Calculated properties

2H-GaSb, -1% (0001) biaxial strain / GGA-PBEsol / a 4.264 Å / lattice constant c 7.125 Å / theoretical density 5.667 g cm⁻³ / average nearest-neighbor distance 2.626 Å / shortest Ga–X distance (X in the first shell) 2.626 Å / maximum distance from Ga to its first-shell neighbors 2.650 Å [lab value: unstrained GaSb (F-43m): density 5.6137 g/cm³ (single crystal, 298 K)]
As1 Nb1 P1 Ta1 [Imm2] / r²SCAN / a 3.364 Å / unit cell dimension b 3.414 Å / lattice constant c 11.59 Å / theoretical density 9.476 g cm⁻³ / average nearest-neighbor distance 2.557 Å / shortest Ta–X distance (X in the first shell) 2.561 Å
ordered Zn0.5Hg0.5Te [P-4m2], +1.5% (001) biaxial strain / GGA-PBEsol / a 4.509 Å / lattice constant c 6.197 Å / theoretical density 6.867 g cm⁻³ / average nearest-neighbor distance 2.700 Å / shortest Zn–X distance (X in the first shell) 2.661 Å / maximum distance from Zn to its first-shell neighbors 2.661 Å
CdZnAsCl [R3m], at 1 GPa / GGA-PBEsol / a 4.111 Å / lattice constant c 20.27 Å / theoretical density 4.839 g cm⁻³ / average nearest-neighbor distance 2.489 Å
K6 Mn2 O7 [P21/c] / PBE+U / a 6.617 Å / unit cell dimension b 9.196 Å / lattice constant c 11.14 Å / lattice angle β of the conventional cell 122.4 °
Cu1 F11 Ni1 Ti2 [C2/m] / PBE+U / a 8.797 Å / unit cell dimension b 6.464 Å / lattice constant c 7.534 Å / lattice angle β of the conventional cell 117.4 °
FeNiB2 [Amm2], -1.5% biaxial strain in the (001) plane / GGA-PBEsol / a 2.946 Å / unit cell dimension b 2.812 Å / lattice constant c 7.360 Å / theoretical density 7.417 g cm⁻³ / average nearest-neighbor distance 1.954 Å / shortest Fe–X distance (X in the first shell) 2.099 Å
Nb1 O5 V1 [Pm], +1.6% (001) biaxial strain / GGA-PBEsol / a 3.837 Å / unit cell dimension b 3.671 Å / lattice constant c 6.442 Å / theoretical density 4.210 g cm⁻³ / average nearest-neighbor distance 1.814 Å / shortest Nb–X distance (X in the first shell) 1.884 Å
Mo5 Nb1 W1 [Fmm2] / GGA-PBEsol / a 3.146 Å / unit cell dimension b 4.455 Å / lattice constant c 31.22 Å / theoretical density 11.49 g cm⁻³ / average nearest-neighbor distance 2.706 Å / shortest W–X distance (X in the first shell) 2.708 Å
O4 V1 W1 [P21/c], -1.6% (010) biaxial strain / GGA-PBE / a 5.480 Å / unit cell dimension b 4.818 Å / lattice constant c 5.520 Å / theoretical density 7.610 g cm⁻³ / average nearest-neighbor distance 1.969 Å / shortest W–X distance (X in the first shell) 1.956 Å
MnBi [P63/mmc] / LDA / a 4.134 Å / lattice constant c 5.502 Å / theoretical density 10.77 g cm⁻³ / average nearest-neighbor distance 2.753 Å / shortest Mn–X distance (X in the first shell) 2.751 Å / maximum distance from Mn to its first-shell neighbors 2.755 Å [lab value: a = 4.26, c = 6.08 Å (NiAs type); MnBi (hexagonal, P63/mmc): density 8.8 g/cm³]
Cu1 Gd3 Mg8 Zn6 [P-62m] / PBE+U / a 10.13 Å / lattice constant c 4.150 Å